hybrid DFT (HSE06) gives monoclinic Ba$_2$Zn$_2$PAsO(010) (space group Cm) (4.0 Å film) a computed electronic band gap of 1.35 eV.
DFT (r2SCAN) gives orthorhombic Co$_2$Cu$_5$(100) (space group Immm) (6.1 Å film) (remark: doubtful) a density of states within about 0.2 eV of the Fermi energy of 0.451 states/eV per atom and a spin polarisation near the Fermi level of -11.28 %.
DFT-PBEsol gives a neutral Nb-on-Mo antisite (site 3 of 3) in tetragonal NbMo$_{11}$Al$_4$ (space group I$\bar{4}$2m) (32-atom cell, from the pure elements) a formation energy E$_f$ of -0.09 eV.
optB88-vdW gives a Mn-on-Pd substitution in orthorhombic NbPd$_2$ (space group Immm) (25% Mn) a density of states within about 0.4 eV of the Fermi energy of 0.809 states/eV per atom, a spin polarisation near the Fermi level of -22.55 %, a total magnetization of the cell of 3.114 μ_B and a maximum spin magnetic moment on a single atom of 3.102 μ_B.